Simulation summary

Compound  Symmetry  System  Method  Remark  Result
solid Mo(iPr-guan)(C3H7N)Cl3 (C3H7N has SMILES CC(C)[N-2])  -  hypothetical P-1 molecular crystal with the packing of its W counterpart, primitive cell with Z = 2, disorder represented by an ordered model  rev-vdW-DF2  this method missed its lab check on differences between like compounds; this functional's sublimation energies depend on the pseudopotentials  static sublimation energy without vibrational contributions 144.5 kJ/mol; enthalpy of sublimation at 298 K, estimated as the static sublimation energy minus 2RT 139.6 kJ/mol; crystal dissociation energy into unrelaxed monomers 154.4 kJ/mol; energy change on relaxing an isolated molecule from its crystal geometry -9.9 kJ/mol
a 5-atom Rh cluster on α-cristobalite SiO2(101) with 4.9 Si-CH3 per nm²  -  lowest form found, unreacted with the surface  r²SCAN+rVV10  this method missed its lab check; rests on an intact structure that is metastable against reacting with the surface  energy per atom relative to the bulk metal 2.83 eV; average binding energy per atom of the supported cluster, free-atom reference (positive = bound) 2.96 eV; fragmentation energy into adsorbed clusters of 3 and 2 atoms 3.97 eV
Al2Sc  Fd-3m  scandium self-interstitial, two Sc atoms sharing one Sc site, pair axis roughly ∥ ⟨1-10⟩  PBEsol + dilute-defect thermodynamics  not checked against measurements  effective formation energy at 300 °C in the stoichiometric crystal 4.93 eV; apparent defect formation energy at 300 °C, 0.2 at.% excess Al 5.88 eV; apparent defect formation energy at 300 °C, 0.2 at.% excess Sc 3.99 eV
InGaZnO4  P2/m  nitrogen incorporated on the oxygen sublattice, Ga and Zn ordered in rows, charge -1, on the O site with 2 Ga at 1.90 Å and 2 Zn at 1.99 to 2.34 Å, atom: O with 2 Ga at 1.83 to 2.35 Å and 2 Zn at 1.93 to 2.01 Å, 2.8 Å from the defect  PBEsol ΔSCF on r²SCAN geometries  such values missed their lab check  O 1s core-level shift relative to the same site in the perfect crystal -0.87 eV; O 1s core-level shift with respect to the site-averaged pristine bulk value -0.78 eV
Al-substituted rutile TiO2 (16-f.u. supercell, 2 Al_Ti, 1 oxygen vacancy)  -  lowest arrangement found, (110) film at -1% biaxial strain, space group Fmm2, the ideal rutile cell's axes a ≤ b  r²SCAN+rVV10  this method missed its lab check; the rutile cell can't hold a distortion that may lower it; functionals disagree on how polar it is; for one orientation of the dopants; the cell is polar, so this may be a frozen ferroelectric's response; r2SCAN+rVV10 missed a lab check of how strain shifts anatase's soft mode; undoped rutile TiO2 comes out much too soft  soft-mode wavenumber along a 83 cm-1; soft-mode frequency along the b axis 83 cm-1; soft-mode frequency along the c axis 71 cm-1; ratio of the soft-mode dielectric strength to the ionic permittivity along a 0.47; soft-mode share of the b-axis lattice permittivity 0.47; fraction of the c-axis ionic permittivity due to the soft mode 0.50
polar o-phase (Pca21) Hf0.5Zr0.5O2 (100) film with 6 layers of metal ions and vacuum on both sides  -  P ∥ c, alternating Hf/Zr planes, 1 HF(ads)/26 Å² on each face  r²SCAN+rVV10  not checked against measurements  average bond length in cation layer 1 from the positive polar surface 2.105 Å; average bond length in cation layer 2 from the positive polar surface 2.134 Å; average bond length in cation layer 3 from the positive polar surface 2.137 Å; average bond length in cation layer 4 from the positive polar surface 2.137 Å; average bond length in cation layer 5 from the positive polar surface 2.133 Å; average bond length in cation layer 6 from the positive polar surface 2.102 Å
wurtzite AlN  P63mc  interstitial C  DFT (r2SCAN)  the spin is unsure; a lower state may be missing  m_loc(C), q = +1, PAW-sphere projection 0.17 μ_B; m_loc(C), q = 0, PAW-sphere projection 0.49 μ_B; m_loc(C), q = -1, PAW-sphere projection 0.23 μ_B
splitting of the Ge-Ge bond by HF under aqueous conditions in the GeH2F-GeH3 cluster representing germanium  -  3 extra explicit H2O, [etchant] = 1 M, associative pathway  ωB97M-V/C-PCM//B3LYP-D4  this method missed its lab check; ωB97M-V's barriers for Ge and SiGe are far above those from measured etch rates  ΔG‡(25 °C, largest rise from reactants or any earlier minimum) 144.9 kJ/mol; base-10 logarithm of the per-bond Eyring rate in s⁻¹ at 25 °C and an etchant concentration of 1 mol L⁻¹ -12.6
F-terminated amorphous Al2O3 (7.2 F nm⁻²)  -  Mo atom (in F6Mo; bonded to 6 F, and to O of the surface) of reacted MoF6 (turned into F6MoO (with O from the slab, on Al)), surface concentration Γ = 0.90 nm⁻²  HSE06 ΔSCF on r²SCAN+rVV10 geometries  its lab check passed, but had no case like this; one small patch, and a learned potential made the glass; the surface is metastable, as it has a lower form; its calibration, in a metal, may not carry over; other products may be lower; less sure, as electrons probably drifted into a level that the hole pulls down; functionals disagree widely; less sure for a transition metal in a compound  Mo 3d5/2 XPS binding energy referred to the vacuum level of the surface before adsorption and calibrated to a single measured peak 242.83 eV
the reaction CH3C(O)CHCHCHCH* → CH2C(O)CHCHCHCH* + H* on Rh(111)  -  -  rev-vdW-DF2  not checked against measurements  ΔE of reaction with adsorbates at infinite separation -0.27 eV
NH2/NH-terminated amorphous Si3N4 (4.3 NH2/nm², 4.3 NH/nm²)  -  reaction N-H* + Ru(EtCp)(dmpd) → N-Ru(EtCp)* + Hdmpd (Ru(EtCp)(dmpd) = (2,4-dimethylpentadienyl)(ethylcyclopentadienyl)ruthenium) at a full inhibitor layer of acetylacetone (enol) (bound by Hacac + NH2* → C5H7O2* + NH3; 3.4 per nm²), 1.16 nm² periodic slab model  r²SCAN+rVV10  not checked against measurements; from a constrained structure, not a true saddle; its edge-sharing tetrahedra may be unusually reactive; one patch of a glass that a learned potential made; other bonds change too; the slab has a lower form  ΔETS (vs. separated reactants) 5.36 eV; energy barrier with respect to the adsorbed state 6.11 eV; ΔETS, inhibited minus uninhibited surface, each at its best site 5.05 eV
cyclo[BBB](ads) on Ir(211)  -  -  rev-vdW-DF2  some starts fell apart, so it may be short-lived  shortest adsorbate-to-substrate B–Ir bond distance 2.04 Å; maximum B–B bond distance in the adsorbate 1.91 Å
Si–Si scission by H3PO4(aq) in SiH3-SiH3 (Si cluster model)  -  reactants plus 3 explicit H2O, etchant conc. 1 M, direct non-adduct route  PBE0-D3(BJ)/SMD//B3LYP-D4  this method missed its lab check  ΔG‡(25 °C, largest rise from reactants or any earlier minimum) 129.9 kJ/mol; base-10 logarithm of the per-bond Eyring rate in s⁻¹ at 25 °C and an etchant concentration of 1 mol L⁻¹ -10.0
hydroxylated m-ZrO2(-111) surface (4.5 bridging OH/nm²)  -  reaction Si(nPr)(OMe)3 → Si(nPr)(OMe)2* + OMe* (Si(nPr)(OMe)3 = trimethoxy(propyl)silane), 1.33 nm² supercell, gas pressure 10 Pa  transition-state theory on optB88-vdW//r²SCAN+rVV10  r2SCAN+rVV10 missed its lab check on sticking probabilities; includes a rearrangement of the surface; with estimated vibrations  log10 of the forward rate constant from the adsorbed state (s⁻¹) at 250 °C 6.8
gaseous ZrCpH2⁻  -  triplet, anion of: (cyclopentadienyl)dihydridozirconium  ωB97X-D3(BJ)  -  angle subtended at Zr by two H atoms 111 deg
post-reactive complex for AlCl3 + AlH(CH3)2 → AlHCl2 + Al(CH3)2Cl (ligand exchange, gas phase)  -  singlet spin state  ωB97M-V//ωB97X-D3(BJ)  not checked against measurements  enthalpy minus the summed enthalpies of the isolated reactants, all at 298 K -157.5 kJ/mol
the aqueous cleavage of the Si-Si bond of Si(OH)3-SiH3 (a cluster model of silicon) by HF2⁻  -  1 further explicit water, etchant at 1 mol/L, associative path  ωB97M-V/C-PCM//B3LYP-D4  this method missed its lab check; with so few waters the separated reactants lie too high, so the etchant seems too reactive  ΔG‡(25 °C, largest rise from reactants or any earlier minimum) 44.3 kJ/mol; base-10 logarithm of the per-bond Eyring rate in s⁻¹ at 25 °C and an etchant concentration of 1 mol L⁻¹ 5.0
bare Ru(0001)  -  bis(ethylcyclopentadienyl)ruthenium adsorbed on a full inhibitor layer of 3-hexyne (bound by hexyne → C6H9* + ½ H2; 3.2 per nm²), less one molecule per cell,, 1.57 nm² cell  rev-vdW-DF2//r²SCAN+rVV10  not checked against measurements  adsorption energy for molecular (undissociated) adsorption, negative if favourable -0.66 eV
single Bi impurity in OSG (SiCOH) with a CH3/Si ratio of 1  -  q = -1, EF = Eg/2 above the VBM, average of the lowest-energy sites of all cells  DD-PBE0 on r²SCAN geometries  not checked against measurements; the glass is a bond-switching model  dissolution energy with respect to a free Bi atom 2.55 eV
W  Pm-3n  Ru migration by the interstitial mechanism  PBEsol on r²SCAN geometries  the same calculation in r2SCAN missed its lab check  highest saddle-point energy relative to the substitutional solute 7.40 eV
bare Pt(111)  -  one impact of a neutral 6.8 eV Xe atom, incident at 30° from the normal, on a line that passes 0.68 Å from Pt at the top and 1.95 Å from Pt at the top, slab at 0 K  r²SCAN molecular dynamics  one trajectory, not a mean  depth of the lowest point of the Xe trajectory below the topmost target atom (negative above it) -1.82 Å; closest approach d_min of the incident particle to any Pt atom 2.08 Å; peak recoil kinetic energy of any single Pt atom in the slab 2.94 eV
GeSi3  P-4m2  lanthanum incorporated on the germanium sublattice, chemically ordered alloy  DFT (r2SCAN)  may be far off, from a poor partition  Q_Bader(La), q = +1 1.46 e; Q_Bader(La), q = 0 1.48 e; Q_Bader(La), q = -1 1.45 e
Cl-passivated Si0.5Ge0.5(100)-2×1 (1 Cl/dimer atom) at an added O coverage of 19.6 atoms nm⁻²  -  removal of one surface atom as SiCl(g), in-plane supercell area: 1.23 nm2  r²SCAN+rVV10  not checked against measurements; a rebuilt layer, which a real surface needn't reach; an upper bound; one random arrangement of the alloy  ΔE_rem (minimum over sites found, any ligands supplied by the surface) 13.13 eV
the reaction Si2H6* + F* → SiH3SiH2* + HF* on Ru/Si-terminated CsCl-type RuSi(110)  -  -  rev-vdW-DF2  this method missed its lab check; an adsorbate has partly split  transition-state energy relative to the separately adsorbed reactants 1.36 eV